Calculated properties

| compound | system | method | remark | isotropic ³¹P hyperfine coupling constant [MHz] | ³¹P anisotropic hyperfine coupling constant b (A∥ = a + 2b) [MHz] |
|---|---|---|---|---|---|
| gallium(III) phosphide (GaP) | (O_P–N_P) defect complex, charge 0, spin 1/2, about Cs symmetry, nucleus: P with 4 Ga at 2.35 to 2.43 Å, 2.43 Å from the atom with the most spin, mean of 2 alike | HSE06 | the isotropic part lacks core polarization | 145 | 20.6 |
| indium(III) phosphide (InP) | Ge_P, charge 0, spin 1/2, about C1 symmetry, nucleus: P with 4 In at 2.56 to 2.58 Å, 4.19 Å from the atom with the most spin | PBEsol on HSE06 geometries | sensitive to the k-mesh; the isotropic part lacks core polarization; in a test radical the isotropic part was over 25% off the all-electron value | 27.5 | 21.3 |